1. hexagonal Co1 Ge1 V1 [P6_3mc, hexagonal]: HSE calculated bandgap 0.00 eV
2. cubic vanadium disulfide [Fd-3m, cubic]: r2SCAN+SOC calculated bandgap 0.00 eV
3. tetragonal yttrium tantalate [P-4m2, tetragonal], P = 7.5 GPa: HSE06@PBE calculated bandgap 4.34 eV; vs measured: YTaO4 (phase not stated) at ambient pressure: optical gap 5.2 eV (luminescence excitation spectrum)
4. monoclinic Au1 Ca1 Ge1 Na1 S4 [C2, monoclinic], at the lattice parameters of CaAgAuGeS4: AM05 calculated bandgap 1.30 eV
5. monoclinic Fe1 Ge2 Sc1 Ta1 [C2/m, monoclinic], at the lattice parameters of ScZrFeGe2: HSE calculated bandgap 0.00 eV
6. orthorhombic ordered Ga0.5Al0.5As [Pmc2_1, orthorhombic]: GGA-PBEsol calculated bandgap 0.97 eV
7. cubic Cd3 Cr1 [Pm-3m, cubic]: HSE (remark: not the ground state) calculated bandgap 0.00 eV
8. SnZrO3 [Amm2]: HSE calculated bandgap 2.91 eV